Formula & Space group & Method & Remark & Average altermagnetic spin splitting (HSE06) [eV] \\
\hline
CaCuGe2O6 & C2/c & a test of r2SCAN+U's magnetic order (no splitting calculated) & not an altermagnet & 0.000 \\